Calculations on PtCu₁₅ (space group P-6m2) with HSE06 (remark: doubtful: it includes the strain energy of another functional's geometry) yield a formation enthalpy of -0.03 eV atom⁻¹. Calculations on Fe5AlSi4 (space group P4/mmm) with r2SCAN yield a DOS within ~0.2 eV of EF of 0.233 states/eV per atom. With optPBE-vdW, we obtain for Ta4TiAl3 (space group Fmmm) (on the lattice of Zr4TiAl3) a DOS within ~0.2 eV of EF of 1.017 states/eV per atom. Calculations on CoPt (space group P-3m1) (+0.5% biaxial strain in the (0001) plane) with SevenNet-l3i5 (machine-learned potential) (remark: doubtful: it relaxed to a cell whose proportions differ from the given one's by over 8%) yield a strain energy of 1.196 meV/atom and a direction-averaged in-plane stress σip (positive for tension) of 2.678 GPa. Calculations on Sn3Ga (space group Pm-3m) (on the lattice of Cu3Ga) with HSE06 yield a calculated band gap of 0.00 eV. Calculations on Ge₇Si (space group Cm) (uniaxial [100] strain of +2.25%) with GFN1-xTB (tight binding) yield an atomic volume of 24.3 Å^3/atom. With M11, we obtain for C8H10N2O6 (space group P1) (+2.4% uniaxial strain along [100], other dimensions held) a calculated direct band gap of 9.990 eV. With MS-PBEl, we obtain for Ti₃WAlCo (space group Amm2) (remark: doubtful: it includes the strain energy of another functional's geometry) a formation enthalpy of -0.28 eV atom⁻¹. Calculations on Hg3Zn4Te7 (space group R3m) (R3m order with 43% unlike pairs) with LDA (remark: doubtful: the gap is so narrow that the bands may be crossed or inverted) yield a calculated direct band gap of 0.042 eV. With AM05, we obtain for Co₃Zn₄ (space group R-3m) a net magnetic moment μ of 0.53 Bohr magnetons per atom. Calculations on KPrS₂ (space group R-3m) (ε_biax = +1.6% in the (0001) plane) with PBEsol yield a spin polarization near the Fermi level of 100 % and a highest spin moment of any atom of 1.910 μB. Calculations on In₂AlS₄ (space group I-4) with MS-B86bl yield a DOS within ~0.2 eV of EF of 0.352 states/eV per atom.